First-principles data

- alpha-quartz SiO2 (space group P3221), Mg on Si's site next to S on O's site, charge +2, atom: Mg with 4 O at 1.88 to 2.10 Å and 1 Si at 2.62 Å, part of the defect: HSE06 ΔSCF on r²SCAN geometries (remark: such values missed their lab check, which had only other elements; the frozen core may make Mg's shifts 10 to 20% too large) Mg 2p binding energy minus that of magnesium substituting for silicon in charge state -2 7.29 eV